DFT results

When MgAgPdAl2 (space group P-1) is calculated with PBEsol, the DOS within ~0.4 eV of E_F is 0.272 states/eV per atom and the mixing enthalpy with respect to C2/m MgAg2Al2 and C2/m MgPd2Al2 is -18.88 meV atom⁻¹.
We ran r2SCAN on Fe2PtNi (space group R-3m) and found that its total magnetic moment per atom is 1.72 Bohr magnetons per atom.
When Te substituting for S (site 1 of 3) in Zn2SSe (space group Pmm2) (1 in 6) is calculated with PET-MAD-S 1.6+D3(BJ) (machine-learned potential), the ΔE_sub is 1.23 eV.
When an isolated sheet of In2SSeTe (space group Cm) (1-layer) is calculated with TASK (remark: doubtful), the ionization potential (IP) is 5.07 eV.
When RbSiH3 (space group P21/m) is calculated with PBEsol+D3(BJ) (remark: doubtful: it includes the strain energy of another functional's geometry), the formation energy per atom is -0.17 eV atom⁻¹.
We ran PBEsol on neutral Pd on the In site (Pd_In) (next to 12 Pd) in Pd7In3 (space group C2/m) (30 atoms per supercell) (remark: doubtful: it relaxed to a cell whose proportions differ from the given one's by over 8%) and found that its DOS within ~0.4 eV of E_F is 0.519 states/eV per atom.
When the (100) surface of Pt2Pd2Ni5 (space group C2/m) (10.4 Å film) is calculated with optPBE-vdW, the DOS within ~0.2 eV of E_F is 1.660 states/eV per atom, the spin polarization P close to the Fermi level is -64.93 % and the maximum site-projected spin moment is 0.823 μ_B.
We ran PBEsol on Sc4Te4Se (space group C2/m) and found that its DOS within ~0.4 eV of E_F is 0.432 states/eV per atom.
When a Ga4NP2As(11-20) slab (space group P3m1) (9.3 Å thick layer) is calculated with r2SCAN (remark: doubtful: the cells may differ in a second way, such as a distortion that only some of them made, so their differences needn't come from the stated change), the CBM depth below vacuum is 3.83 eV.
We ran BEEF-vdW on Au substituting for Sn in Sn2ZrF8 (space group C2/m) (1 in 6) and found that its calculated widest band gap in the vicinity of the Fermi level is 2.947 eV and its calculated energy of the lowest unoccupied state relative to the highest occupied state is 0.070 eV.
When a thin (11-20)-oriented layer of FrCrSe2 (with a thickness of about 8 Å, orientation given in the ordered crystal's own axes) is calculated with PBEsol, the ionization potential (IP) is 2.89 eV.
When a La2ScZn(110) slab (space group P4mm) (7.5 Å thick layer) is calculated with PBEsol, the work function is 3.11 eV.
We ran HSE06 on a Pt2ZnSi2(110) slab (space group C2/m) (16.5 Å thick layer) and found that its calculated E_g is 0.00 eV.
We ran r2SCAN on a neutral Al monovacancy (V_Al) (site 4 of 4) in In2Al4AsSb5 (space group P1) (pure-element reservoirs, 24-atom supercell) (remark: doubtful) and found that its formation energy E_f is 2.64 eV.
We ran r²SCAN+rVV10 on Mg2Ga (space group P-62m) and found that its DOS within ~0.4 eV of E_F is 0.297 states/eV per atom.
When N substituting for Se (site 3 of 4) in 6R-TaSe2 (space group R3m) (1 in 16) is calculated with HSE06+D3(BJ), the DOS within ~0.4 eV of E_F is 0.454 states/eV per atom.